With r2SCAN+rVV10, we obtain for a surface As atom (bonded to 3 Ga, and to Si of the adsorbate; 0.4 Å below the adsorbate-free surface's top heavy atom) beside reacted SiHCl3 (split into Cl2HSi (on As) and Cl (on Ga)) on clean GaAs(110) (adsorbate coverage of 0.74 per nm²) (remark: other products may be lower) a minimum bond distance r_min(As–Ga) of 2.45 Å, a distance from As to its farthest bonded Ga neighbor of 2.56 Å and a bond length between surface As and adsorbate Si of 2.32 Å.